Calculated properties

CaIrAlSn [Cmc21], at 2 GPa
functional: r²SCAN+SOC
density of electronic states g(E) within roughly 0.2 eV on either side of the Fermi level: 0.419 states/eV per atom

TiTaIrNi5 [Pmm2], -0.5% biaxial strain in the (010) plane
functional: mBEEF
remark: doubtful: the average over energy may be far from the value at the Fermi level itself, and can even change the other way
density of electronic states g(E) within roughly 0.2 eV on either side of the Fermi level: 0.332 states/eV per atom

BaRhIrSn2 [I-4m2], biaxially strained by +2.4% in the (100) plane, cell otherwise fixed
functional: SCAN
density of electronic states g(E) within roughly 0.2 eV on either side of the Fermi level: 0.397 states/eV per atom

CsEuTe2 [P6_3/mmc], under uniaxial strain of +1.2% in the [0001] direction
functional: r2SCAN meta-GGA
density of electronic states g(E) within roughly 0.2 eV on either side of the Fermi level: 0.828 states/eV per atom
spin polarization near EF: 75.68 %
largest local spin magnetic moment μ_spin: 6.287 μB
strain energy Es: 0.509 meV atom⁻¹
σ (uniaxial, tension positive): 0.351 GPa

Y2C electride [R-3m], +1.8% shear strain between [0001] and [11-20]
functional: BEEF-vdW
density of electronic states g(E) within roughly 0.2 eV on either side of the Fermi level: 0.899 states/eV per atom
mean magnitude of the group velocity on the Fermi surface: 2.110 10⁵ m/s
strain energy Es: 0.330 meV atom⁻¹
shear stress: 0.260 GPa

AgSbTe2 [Cmmm]
functional: DFT-LDA
density of electronic states g(E) within roughly 0.2 eV on either side of the Fermi level: 0.421 states/eV per atom
mean magnitude of the group velocity on the Fermi surface: 8.013 10⁵ m/s

InSe [P6_3/mmc], initial structure: wurtzite
functional: r²SCAN+D3(BJ)
density of electronic states g(E) within roughly 0.2 eV on either side of the Fermi level: 0.479 states/eV per atom
mean magnitude of the group velocity on the Fermi surface: 6.224 10⁵ m/s
elastic modulus C11: 37.74 GPa
elastic modulus C12: 55.18 GPa
elastic modulus C13: 26.40 GPa
elastic modulus C33: 113.2 GPa

YZrPt6 [P4/mmm]
functional: r2SCAN meta-GGA
density of electronic states g(E) within roughly 0.2 eV on either side of the Fermi level: 0.433 states/eV per atom

WRu4 [I4/m]
functional: r²SCAN+rVV10
density of electronic states g(E) within roughly 0.2 eV on either side of the Fermi level: 0.958 states/eV per atom

Ag3Sn2Sb [P4/mmm]
functional: DFT-LDA
density of electronic states g(E) within roughly 0.2 eV on either side of the Fermi level: 0.370 states/eV per atom

Pd2CoIn [P4/mmm]
functional: r²SCAN+rVV10
density of electronic states g(E) within roughly 0.2 eV on either side of the Fermi level: 0.418 states/eV per atom
mean magnitude of the group velocity on the Fermi surface: 4.627 10⁵ m/s
spin polarization near EF: -50.42 %
largest local spin magnetic moment μ_spin: 1.992 μB

Lu2GeSe [R-3m]
functional: r²SCAN+D3(BJ)-ATM
density of electronic states g(E) within roughly 0.2 eV on either side of the Fermi level: 0.139 states/eV per atom